Within RPBE//rev-vdW-DF2, the formation of Al* and Br* from AlBr* on an Al₃Ta(110) slab with Al termination (remark: this method puts whole depositions too far uphill; the surface itself rearranges) is found to have a surface reaction energy ΔE, each adsorbate in its own cell of -0.36 eV.